Simulation summary

When electron-impact cracking of SnF(NH2) gas to SnF⁺ + NH2 + 2e⁻ is calculated with CCSD(T)//ωB97X-D3(BJ) (remark: not checked against measurements), the Eth (thermochemical, 0 K) is 10.60 eV.
We ran r2SCAN-D4//ωB97X-D3(BJ) on the Ru(CO)(N2)⁻ + CO channel of dissociative attachment to Ru(CO)2(N2) in the gas phase (remark: not checked against measurements) and found that its Eth (thermochemical, 0 K) is 0.53 eV.
We ran r2SCAN-D4//ωB97X-D3(BJ) on the gas-phase dissociative electron attachment e⁻ + MoCp(NH2) → Mo(NH2) + Cp⁻ (remark: not checked against measurements; a structure keeps a stray imaginary mode) and found that its Eth (thermochemical, 0 K) is 1.89 eV.
When the electron-induced dipolar dissociation of gaseous BH(OH) into H⁻ and B(OH)⁺ is calculated with ωB97M-V//ωB97X-D3(BJ) (remark: not checked against measurements), the Eth (thermochemical, 0 K) is 11.19 eV.
When the electron-induced dipolar dissociation of gaseous SiOF into O⁻ and SiF⁺ is calculated with PBE0-D3(BJ)//ωB97X-D3(BJ) (remark: not checked against measurements), the Eth (thermochemical, 0 K) is 11.70 eV.
We ran r2SCAN-D4//ωB97X-D3(BJ) on dissociative electron capture by gaseous Si2F6 to give SiF3SiF2 + F⁻ (parent molecule: hexafluorodisilane) (remark: not checked against measurements) and found that its Eth (thermochemical, 0 K) is 3.39 eV.
We ran ωB97M-V//ωB97X-D3(BJ) on the gas-phase dissociative electron attachment e⁻ + Ir(thd)(CO) → Ir(thd)⁻ + CO (thd: 2,2,6,6-tetramethyl-3,5-heptanedionato) (remark: not checked against measurements; far from the other functionals; a ground state's spin is unsure) and found that its Eth (thermochemical, 0 K) is 2.29 eV.
We ran B2GP-PLYP-D3(BJ)//ωB97X-D3(BJ) on the gas-phase dissociative electron attachment e⁻ + WF5(NEt2) → WF4(NEt2) + F⁻ (remark: not checked against measurements) and found that its Eth (thermochemical, 0 K) is 1.17 eV.
When the gas-phase dissociative electron attachment e⁻ + SiClBr2I → SiClBr2 + I⁻ is calculated with CCSD(T)//ωB97X-D3(BJ) (remark: not checked against measurements), the Eth (thermochemical, 0 K) is 0.03 eV.
When the electron-induced dipolar dissociation of gaseous SiOF(OH) into F⁻ and SiO(OH)⁺ is calculated with r2SCAN-D4//ωB97X-D3(BJ) (remark: not checked against measurements), the Eth (thermochemical, 0 K) is 12.16 eV.
We ran r2SCAN-D4//ωB97X-D3(BJ) on the electron-induced dipolar dissociation of gaseous Si(OH)4 into Si(OH)3⁺ and OH⁻ (remark: not checked against measurements) and found that its Eth (thermochemical, 0 K) is 10.84 eV.
When the gas-phase dissociative ionization e⁻ + SnMe3(OMe) → SnMe2(OMe) + CH3⁺ + 2 e⁻ is calculated with ωB97M-V//ωB97X-D3(BJ) (remark: not checked against measurements), the Eth (thermochemical, 0 K) is 12.68 eV.
We ran ωB97M-V//ωB97X-D3(BJ) on the gas-phase dissociative ionization e⁻ + TiCl3(acac) → TiCl3 + acac⁺ (rearranged) + 2 e⁻ (acac: acetylacetonato) (remark: not checked against measurements) and found that its Eth (thermochemical, 0 K) is 11.87 eV.
When the gas-phase dissociative electron attachment e⁻ + 4-ClC6H4NH2 → C6H4Cl⁻ (SMILES Clc1cc[c]cc1) + NH2 (parent molecule: 4-chloroaniline) is calculated with PBE0-D3(BJ)//ωB97X-D3(BJ) (remark: not checked against measurements), the Eth (thermochemical, 0 K) is 3.17 eV.
When the gas-phase dissociative electron attachment e⁻ + IrOBr3 → IrBr3⁻ + O is calculated with r2SCAN-D4//ωB97X-D3(BJ) (remark: not checked against measurements; a ground state's spin is unsure), the Eth (thermochemical, 0 K) is 1.24 eV.
When the gas-phase ion-pair formation e⁻ + GaMe2(OSiH3) → GaMe(OSiH3)⁺ + CH3⁻ + e⁻ is calculated with ωB97M-V//ωB97X-D3(BJ) (remark: not checked against measurements), the Eth (thermochemical, 0 K) is 9.76 eV.
When the gas-phase dissociative ionization e⁻ + Zn(EtCp) → Zn + EtCp⁺ + 2 e⁻ is calculated with r2SCAN-D4//ωB97X-D3(BJ) (remark: not checked against measurements; a ground state's spin is unsure), the Eth (thermochemical, 0 K) is 8.42 eV.
When dissociative electron capture by gaseous CFClI2 to give CFI2 + Cl⁻ is calculated with B2GP-PLYP-D3(BJ)//ωB97X-D3(BJ) (remark: not checked against measurements), the Eth (thermochemical, 0 K) is -0.46 eV.
We ran B2GP-PLYP-D3(BJ)//ωB97X-D3(BJ) on the gas-phase dissociative ionization e⁻ + Ir(CO)3(NO) → Ir(CO)2(NO)⁺ + CO + 2 e⁻ (remark: not checked against measurements) and found that its Eth (thermochemical, 0 K) is 10.64 eV.
We ran PBE0-D3(BJ)//ωB97X-D3(BJ) on the gas-phase dissociative ionization e⁻ + TaBr → Ta⁺ + Br + 2 e⁻ (remark: not checked against measurements; a ground state's spin is unsure; an atom's spin-orbit lowering may be too small) and found that its Eth (thermochemical, 0 K) is 11.03 eV.
When the process SBr(g) + e⁻ → S(g) + Br⁺(g) + 2e⁻ is calculated with B2GP-PLYP-D3(BJ)//ωB97X-D3(BJ) (remark: not checked against measurements), the Eth (thermochemical, 0 K) is 14.07 eV.
When dissociative electron capture by gaseous SbF4 to give SbF3 + F⁻ is calculated with CCSD(T)//ωB97X-D3(BJ) (remark: not checked against measurements), the Eth (thermochemical, 0 K) is -1.64 eV.
When the gas-phase ion-pair formation e⁻ + RuF(CO) → RuF⁻ + CO⁺ + e⁻ is calculated with PBE0-D3(BJ)//ωB97X-D3(BJ) (remark: not checked against measurements), the Eth (thermochemical, 0 K) is 14.91 eV.
We ran PBE0-D3(BJ)//ωB97X-D3(BJ) on the gas-phase ion-pair formation e⁻ + PMe2(OtBu) → PMe(OtBu)⁺ + CH3⁻ + e⁻ (remark: not checked against measurements) and found that its Eth (thermochemical, 0 K) is 9.86 eV.